Computed values

With ωB97M-V//ωB97X-D3(BJ), we obtain for gaseous W(C6H6)2 (name: bis(benzene)tungsten) a W 5d share of the orbital emptied by vertical ionization of 81 %, a W 6s share of the orbital emptied by vertical ionization of 7 %, a H 1s share of the orbital emptied by vertical ionization of 5 % and a root-mean-square radius of the orbital emptied by vertical ionization of 1.6 Å.